Calculated properties

crystal	symmetry	method	E_f [eV per atom]
CoFePt2	Imm2, No. 44	PBEsol	-0.02
Ga2GeO7Sn	Cm, No. 8	HSE06	-1.78